Simulation summary

[rev-vdW-DF2] activated complex for nitrogen diffusion into the aluminum-terminated (100) face of NiAl, 3 N adatoms per cell (4.5 per nm²), the least tightly bound one between its lowest-energy adsorbed and absorbed (up to 2.15 Å deep) states, the rest staying on the surface: vibrational frequency of N in the fixed host (lower of two modes across the path) = 470 cm⁻¹, vibrational frequency of N in the fixed host (higher of two modes across the path) = 644 cm⁻¹
[rev-vdW-DF2] C49-TiSi2(021), Si termination, with N in a subsurface interstitial site, axes a < c < b, the most weakly bound atom of an adsorbed layer of 9.8 N atoms/nm² (8 per cell), with the others left on the surface, most stable site up to 2.37 Å deep (remark: the real surface would probably be partly covered by its own adatoms; the layer reconstructs the surface, and other reconstructions may be lower; a whole plane shifted sideways, so it may depend on the slab's size): vibrational frequency of N in the fixed host (lowest of three modes) = 338 cm⁻¹, vibrational frequency of N in the fixed host (middle of three modes) = 480 cm⁻¹, vibrational frequency of N in the fixed host (highest of three modes) = 671 cm⁻¹